Simulation summary

Calculations on Fe3Pt2Pd5 (space group P4/mmm) with PBEsol (remark: doubtful) yield a density of states within about 0.2 eV of the Fermi energy of 0.892 states/eV per atom, an E_MCA (positive: easy axis, negative: easy plane) of -0.086 meV atom⁻¹ and a magnetocrystalline anisotropy energy per unit volume (positive values favor an easy axis) of -0.998 MJ/m³.